Calculated properties

## F-terminated α-Al2O3(0001) (15.3 F/nm²), ligand transfer F* + Si(CH3)3(OCH3) → OCH3* + SiF(CH3)3, which hands OCH3 to a top Al atom (originally bonded to 3 O and 3 F), 1.37 nm² surface cell
r2SCAN+rVV10 results
remark: not checked against measurements; a surface atom is also pulled from its site; the product has a lower form
net reaction energy including product desorption, relative to the separated reactants: 2.55 eV
desorption energy (E_des) of the gas-phase product: 1.14 eV

## fluorinated (-111) surface of monoclinic ZrO2 with 18.0 F atoms per nm², reaction Zr(acac)4* → Zr vacancy + Zr(acac)4(g) at a top Zr atom (originally bonded to 6 F; already out on the surface, 6.4 Å from its lattice site), 1.33 nm² supercell with the surface rebuilt
RPBE//r2SCAN+rVV10 results
remark: not checked against measurements; a state may be metastable; crowded by its periodic images; the surface has many rebuilt forms, and lower ones may exist; the surface is metastable, as it has a lower form
E_des of the etch product: -1.00 eV

## gaseous O2, 10 Pa in 100 Pa of N2
unimolecular rate theory on CCSD(T)//PBE0-D3(BJ) results
remark: the same calculation in ωB97M-V missed its lab check on main-group rates; the program warned about an electronic state
upper bound on the total one-step unimolecular decomposition rate constant, as log10(k/s⁻¹), at 100 °C: -59.9
upper bound on the total one-step unimolecular decomposition rate constant, as log10(k/s⁻¹), at 200 °C: -45.8
upper bound on the total one-step unimolecular decomposition rate constant, as log10(k/s⁻¹), at 300 °C: -36.7
upper bound on the total one-step unimolecular decomposition rate constant, as log10(k/s⁻¹), at 400 °C: -30.2

## rearranged form of bare β-Si3N4(0001), one impact of a neutral 5 eV H atom, incident along the normal, on a line that passes 1.78 Å from N 0.8 Å below the top and 0.46 Å from Si 1.9 Å below the top, slab at 0 K
r2SCAN molecular dynamics results
remark: one trajectory, not a mean
maximum depth d_max of H below the topmost host atom (negative above it): 0.92 Å
r_min(projectile–N) over the trajectory: 1.64 Å
r_min(projectile–Si) over the trajectory: 1.11 Å
energy of the most energetic Si recoil in the target: 0.21 eV
energy of the most energetic N recoil in the target: 0.07 eV

## Si2Cl6 adsorbed on Ni/Si-terminated NiSi(111) precovered with 5.2 Cl per nm², 1.16 nm² cell
optB88-vdW//rev-vdW-DF2 results
remark: the same calculation in rev-vdW-DF2 missed its lab check on clean surfaces
adsorption energy (negative values indicate binding): -0.67 eV
E_ads − E_ads(clean surface), positive if weaker: 0.04 eV

## amorphous In-Ga-Zn oxide (In:Ga:Zn = 2:1:3), O atom (bonded to 1 In and 3 Zn at 1.93 to 2.21 Å), defect-free, quenched sample 6
r2SCAN with semicore states results
remark: such values missed their lab check; a learned potential made the glass
nuclear quadrupole coupling constant C_Q of ¹⁷O: 3.84 MHz

## free-standing (111) slab of polar orthorhombic (Pca21) HfO2 with 6 cation layers, polar axis c, with 1 × (OH⁻ added on the positive face and H⁺ added on the negative face), doped with 1 Ti for Hf per 45 Å² cell, dopants in the outermost cation layer at the polarization's positive face
LDA on r2SCAN+rVV10 geometries results
remark: not checked against measurements; sensitive to the arrangement of H
E_vac offset change vs. undoped film (P+ face minus P− face): 0.02 eV

## amorphous InZnO_x (In/Zn = 2/1), In atom (neighbours O at 2.10, 2.19, 2.21 and 2.28 Å; H at 1.81 Å; nearest metal In at 3.02 Å; 1.81 Å from the defect) at an O vacancy holding two H (charge 0; as two H on metals; the missing O was bonded to 4 In; nearest metals In at 2.1 Å, In at 2.3 Å, In at 2.4 Å, In at 2.8 Å and Zn at 3.7 Å)
LAK ΔSCF on r2SCAN geometries results
remark: not checked against measurements; a learned potential made the glass
In 3d XPS binding energy shift vs. the mean over In atoms in the defect-free film: 0.25 eV

## monoclinic ordered Sc0.125Al0.875N (Cm, No. 8), vanadium substitutional on Sc, ordered alloy
HSE06 results
remark: this method missed its lab check
highest stable charge state: 2 e
minimum stable charge state: -1 e

## gaseous Se(OiPr)2, name: diisopropoxoselenium
binary-encounter-Bethe (BEB) theory on Hartree-Fock orbitals with an ωB97M-V threshold results
remark: not checked against measurements
total electron-impact ionization cross section Q_ion(70 eV): 22.0 Å²
total electron-impact ionization cross section Q_ion(100 eV): 21.7 Å²
total electron-impact ionization cross section Q_ion(200 eV): 17.4 Å²
total electron-impact ionization cross section Q_ion(500 eV): 10.3 Å²
total electron-impact ionization cross section Q_ion(1000 eV): 6.28 Å²

## wurtzite GaN (P63mc), Li on Ga's site next to interstitial Li, charge 0, spin 1/2, about Cs symmetry, nucleus: Ga with 4 N at 1.93 to 1.96 Å, 1.94 Å from the atom with the most spin
DD-PBE0 on HSE06 geometries results
⁶⁹Ga nuclear quadrupole coupling eQV_zz/h: 15.3 MHz
site spin magnetisation (Voronoi-cell integration): -0.007 electrons

## Pd at the coincidence interface of Cu(111) with two sheets of graphene, one solute atom per 0.66 nm², matched at 12:13 surface cells, rotated by 16.1°, graphene strained by -1.5% and -1.5%
r2SCAN+rVV10 results
remark: not checked against measurements; an idealized interface, with no sites tried inside the graphene
E_seg at the most favorable segregation site, relative to a substitutional site in bulk Cu (negative if bound): -0.23 eV

## Hf at the coincidence interface of Mo(110) with Ru(0001), one solute atom per 1.05 nm², matched at 15:16 surface cells, rotated by 24.7°, Ru strained by 3% and 0.9%
PBEsol results
remark: not checked against measurements; an idealized interface, with no sites tried inside the Ru
E_seg at the most favorable segregation site, relative to a substitutional site in bulk Mo (negative if bound): -0.30 eV

## amorphous InZnO_x (In/Zn = 1/3), O atom (neighbours In at 2.16 Å (which has 5 O), In at 2.21 Å (5 O), In at 2.32 Å (5 O), Zn at 2.48 Å (5 O); 1.65 Å from the defect) at an O vacancy (charge +2; the missing O was bonded to 3 In and 1 Zn; nearest metals In at 2.0 Å, Zn at 2.3 Å, In at 2.4 Å, In at 2.7 Å and In at 3.5 Å), 1 eV smearing, energy calibration from the experimental ZnO peak position
r2SCAN with a full core hole results
remark: such values missed their lab check; a learned potential made the glass; includes a lasting rearrangement of the glass
photon energy at which the O K-edge absorption cross section first reaches 0.25 Mb: 530.91 eV
intensity-weighted mean energy of the O K-edge absorption (528–548 eV): 537.49 eV
photon energy of the 1st of 3 absorption maxima at the oxygen K edge: 532.3 eV
O K-edge photoabsorption peak location (no. 2 of 3): 534.3 eV
O K-edge XANES peak position (peak 3 of 3): 537.9 eV

## otherwise hydrogen-terminated Si(110) surface, band of the Ge-H stretch of GeH3 bonded to Ge (one mode per cell) at the reacting site after the step Ge2H6(g) → GeH3* + GeH3* (at two bonded surface atoms (bare Si and bare Ge)), cell area 1.3 nm²
rev-vdW-DF2 results
remark: not checked against measurements; the product may have lower forms
infrared band strength per cell for out-of-plane polarisation: 0.3 km/mol

## the reaction CH3NH2* → CH3* + NH2* on Al-terminated D023-ZrAl3(110)
RPBE//rev-vdW-DF2 results
activation barrier relative to the adsorbed reactant: 1.67 eV
apparent activation barrier, referenced to the gas-phase reactant: 0.99 eV